{"compound": "Zr₃Ni₂Si₃Ge", "space_group": "Cm", "method": "PET-OMat-S (machine-learned potential)", "lowest ω_opt(Γ) (< 0 if imaginary) [cm^-1]": 91.88}
{"compound": "MgZrHg", "space_group": "P4/nmm", "method": "BEEF-vdW", "lowest ω_opt(Γ) (< 0 if imaginary) [cm^-1]": 42.22}
{"compound": "Sr2Ni2SiGe5", "space_group": "Amm2", "method": "MACE-MPA-0 (machine-learned potential)", "lowest ω_opt(Γ) (< 0 if imaginary) [cm^-1]": 88.00}
{"compound": "Al₅N₃As₂", "space_group": "C2", "method": "SevenNet-0 (machine-learned potential)", "lowest ω_opt(Γ) (< 0 if imaginary) [cm^-1]": 126.1}
{"compound": "FeCo2Ni", "space_group": "P2/m", "method": "LDA", "lowest ω_opt(Γ) (< 0 if imaginary) [cm^-1]": 140.8}
{"compound": "C₆H₁₃ClN₂", "space_group": "Cmc2₁", "system": "under 2 GPa", "method": "rVV10", "lowest ω_opt(Γ) (< 0 if imaginary) [cm^-1]": 74.89}
{"compound": "C12H12CrO6", "space_group": "R3", "system": "at 0.5 GPa", "method": "rVV10", "lowest ω_opt(Γ) (< 0 if imaginary) [cm^-1]": 81.18}
{"compound": "TiWRu₃Al₃", "space_group": "Pmm2", "method": "PET-MAD-S 1.6 (machine-learned potential)", "lowest ω_opt(Γ) (< 0 if imaginary) [cm^-1]": -77.62}